Simulation summary

With GGA-PBEsol, we obtain for orthorhombic SrFe2ZrO6 [Imm2] (biaxially strained by +0.5% in the (001) plane) a cell volume per atom of 11 Å³ per atom.
With GGA-PBE, we obtain for Cd2SeSO8 [Amm2] (+0.8% biaxial strain in the (001) plane) a unit-cell edge length a of 7.415 Å, a lattice parameter b of 5.605 Å, a unit-cell parameter c of 8.466 Å, a mass density of 4.379 g cm⁻³, an average nearest-neighbour interatomic distance of 1.696 Å and a distance from selenium to the closest atom in its first coordination shell of 1.659 Å.